Simulation summary

HISS gives an AsGaIn≡As• centre near the interface of Al2O3 on As-terminated In0.5Ga0.5As(001) (1.3 Å into the In0.5Ga0.5As from interface 2, the lower As-terminated (001) face of In0.5Ga0.5As against Al2O3) (remark: one site in one model; a metastable level in HSE06; the defect moves or rebonds away from this site; the same calculation in HSE06 failed its lab check on Si and SiC) a transition level above valence band of In0.5Ga0.5As (+1/0) of 0.05 eV.